Simulation summary

r²SCAN+rVV10 run on amorphous Si3N4 with NH2 and NH (rearranged, 1.7 NH2/nm² replaced by Cl), surface area of 1.16 nm² per cell (remark: from a provisional projection; one patch of a glass that a learned potential made) finished: ICOHP(Cl-Si), mean for added Cl bonded to 1 Si = -6.75 eV, mean ICOBI per Cl–Si bond, added Cl with 1 Si neighbors = 0.77